## As-vacancy defect near the Al2O3–In0.5Ga0.5As(001) (cation-terminated) interface, In0.5Ga0.5As side of interface 1 (upper cation-terminated (001) face, against Al2O3), 7.9 Å deep, coordinated by 2 Ga + 2 In
HSE results
remark: one site in one model; this method missed its lab check
one third of the trace of the 69Ga hyperfine tensor A, atom with the most spin, charge state 0: 1929.1 MHz

## V_O defect in the vicinity of the interface between HfO2 and the Ga-terminated (001) surface of GaAs, 0.4 Å into the amorphous HfO2 from interface 2, the lower cation-terminated (001) face of GaAs against HfO2, at a site bonded to 2 Ga + 1 Hf
HSE results
remark: one site in one model; this method missed its lab check
one third of the trace of the 69Ga hyperfine tensor A, atom with the most spin, charge state -1: 856.8 MHz